First-principles data

Within DFT (PBEsol), an atomically thin sheet of CdSn3O4 (remark: doubtful) is found to have an orientationally averaged effective hole mass (harmonic average) of 3.772 m₀.
PdNiSi2 [Pmn21] (+1% biaxial strain in the (100) plane) was studied in DFT-LDA, where its density of states within about 0.2 eV of the Fermi energy equals 0.284 states/eV per atom.